Computed values

crystal  case  method  remark  result
adsorbate-free GaN(10-10)  ordered monolayer of the thiol C11H24OS (R-SH → RS* + H*, R = 11-hydroxyundecyl, H* on a surface anion), 2-molecule cell, 4.06 molecules/nm²  r²SCAN+rVV10 on rev-vdW-DF2 geometries  this kind of calculation missed its lab check; such changes were mostly too negative  change in work function after coating, taken as the vacuum-level step with band bending neglected -0.94 eV
an O vacancy near the interface of orthorhombic Hf0.5Zr0.5O2(100) on amorphous Al2O3  1.3 Å into the amorphous Al2O3 from interface 1, total charge 0, reaction: the O vacancy + H2 → 2 H on its cations  RPBE  one path at one site in one model; the H2 is bound to the site; the reactants have a lower arrangement; not checked against measurements  activation barrier in the forward direction 0.20 eV; energy difference between final and initial states, E_f − Ei -1.84 eV
Ge DB (three Ge back bonds) with the DB atom replaced by P near the HfO₂/Ge(001) interface  0.6 Å into the germanium from its lower (001) interface with HfO₂ (interface 2)  HISS  one site in one model; includes a wider rearrangement of the stack; not checked against measurements  passivation reaction energy (negative if exothermic) exchanging atoms with black P and Ge (Fermi level at mid-gap of Ge) -0.81 eV
gaseous MoCl5(thf)  name: pentachloro(tetrahydrofuran)molybdenum  G0W0@ωB97X-D3(BJ)//ωB97X-D3(BJ)  not checked against measurements  IE of occupied level 7, numbered from the top with degenerate levels merged 11.3 eV; IE of occupied level 8, numbered from the top with degenerate levels merged 11.3 eV; IE of occupied level 9, numbered from the top with degenerate levels merged 11.6 eV; IE of occupied level 10, numbered from the top with degenerate levels merged 12.3 eV; IE of occupied level 11, numbered from the top with degenerate levels merged 12.7 eV; IE of occupied level 12, numbered from the top with degenerate levels merged 12.9 eV